Simulation summary

Task: estimate the r2SCAN+U result for trigonal Ni15Ti4O24 (space group P-3m1).
Answer: mean atomic volume 10.1 A^3/atom

Task: estimate the r²SCAN result for ThPtSi (space group I41md).
Answer: bulk modulus B 148 GPa

Q: What does r²SCAN give for orthorhombic Y2NiInGe5 (space group Amm2)?
A: The E_form is -0.50 eV per atom.

Q: What does r²SCAN give for orthorhombic Ca2PF (space group Pmmn)?
A: The mean atomic volume is 21.2 A^3/atom.